Simulation summary

We ran r2SCAN+rVV10 on MgHg2S3 [Imm2] and found that its E_f is -0.67 eV/atom. We ran hybrid DFT (HSE06) on Pb8CrTi7O24 [Pm-3m] and found that its E_f is -2.23 eV/atom. When enargite-type Cu3SbS4 is calculated with r2SCAN+rVV10, the net magnetization is 0.00 μB per atom. We ran DFT (r2SCAN) on V8GaC4 [C2/m, #12] and found that its atomic volume is 11.1 Å3/atom. We ran r2SCAN+U on VMo2O6 [P42/mnm, #136] and found that its E_f is -2.18 eV/atom. We ran DFT (r2SCAN) on the (010) surface of SrCa2Ag [Cmcm] and found that its surface energy γ is 0.42 J m⁻². We ran DFT (r2SCAN) on MgGaAlTe4 [I-4] and found that its E_f is -0.66 eV/atom. We ran r2SCAN+U on V12O29 [C2/m, #12] and found that its atomic volume is 12.2 Å3/atom. When Mn5PdS8 [C2/m, #12] is calculated with DFT (r2SCAN) (remark: the magnetic order is undecided), the site magnetic moment (max.) is 3.91 μ_B, the volume magnetization μ0M is 0.00 T, the magnitude of the spin polarization at the Fermi level is 0.00 % and the min(E_non-FM) − EFM is -45 meV per magnetic atom. When CuGa3As2Te2 [P-4m2] is calculated with the study of doping limits (r2SCAN, against HSE06's band edges), the n-type doping limit below the conduction band minimum is 0.25 eV, the p-type Fermi level limit above Ev is -0.38 eV and the higher of the two doping limits, each measured into the gap from its band edge is 0.25 eV. We ran G0W0 from r2SCAN on SnO [Pmn21] (start: r²SCAN) and found that its minimum direct gap from r²SCAN-based G₀W₀ is 3.23 eV and its G₀W₀/r²SCAN gap difference Eg(direct) − Eg(fundamental) is 0.75 eV. Measurements on SnO (P4/nmm) find a smallest direct gap of 2.5 eV. We ran an optimally tuned hybrid (PBE-based, with a spin-orbit correction) on tristrontium aluminate [R32, #155] and found that its computed Eg,dir − Eg,fund (OT hybrid functional) is 0.06 eV.